First-principles data

With PBEsol, we obtain for Os1 P1 Sb1 in Pmn2_1, No. 31 (remark: without LO-TO splitting) a highest phonon wavenumber at q = 0 (without LO–TO splitting) of 460 cm⁻¹.

With r2SCAN, we obtain for Cu1 I1 O6 Sr1 in P-31c, No. 163 ((0001) biaxial strain, ε = -1%) (remark: doubtful: the average over energy may be far from the value at the Fermi level itself, and can even change the other way) an electronic density of states near the Fermi level (within about 0.4 eV) of 0.552 states/eV per atom.

With PBEsol, we obtain for Br5 Cl1 Ge1 Tl2 in I4mm, No. 107 an average volume per atom of 28.2 Å³ per atom.

Calculations on Ag1 Cu1 F2 S2 Sr2 in P-4m2, No. 115 with HSE06 yield a formation energy of -2.18 eV per atom.

With PBEsol, we obtain for Mg1 Se4 V2 in Fd-3m, No. 227 a net magnetic moment μ of 0.57 Bohr magnetons per atom.

Calculations on manganese ditelluride in P6_3mc, No. 186 with HSE06 yield a net magnetic moment μ of 1.06 Bohr magnetons per atom.

With PET-OMat-S (machine-learned potential), we obtain for Fe4 Ga2 Ni1 in R-3m, No. 166 ((0001)-plane biaxial strain: +1.5%, cell clamped out of plane) a strain energy of 6.002 meV/atom and an average in-plane normal stress (+ tensile, − compressive) of 5.096 GPa.

With PBEsol, we obtain for Co2 Pt5 Zr1 in I4/mmm, No. 139 (↑↓↑↓ spin stacking of (110) planes) an electronic density of states near the Fermi level (within about 0.4 eV) of 1.074 states/eV per atom, a maximum local spin moment of 1.832 μB and a relative energy (reference: run with ferromagnetic initial moments) of 108.4 meV per Co atom.

Calculations on K2 P2 Rb2 Zn1 in R-3m, No. 166 (uniaxial strain ∥ [1-100]: +2.4%) with r2SCAN yield a strain energy of 1.469 meV/atom and a tension-positive uniaxial stress of 0.564 GPa.

With LDA, we obtain for C3 I3 N3 in R-3c, No. 167 (pressurized to 3 GPa) a theoretical E_gap of 1.54 eV.

Calculations on Pb2SnTiO6 in P4/mmm with MACE-MPA-0 (machine-learned potential) (remark: without LO-TO splitting) yield a highest phonon wavenumber at q = 0 (without LO–TO splitting) of 704 cm⁻¹.

With PBEsol, we obtain for Au4 La2 Pd3 in Fmmm, No. 69 ((100) biaxial strain, ε = -2%) a theoretical E_gap of 0.00 eV.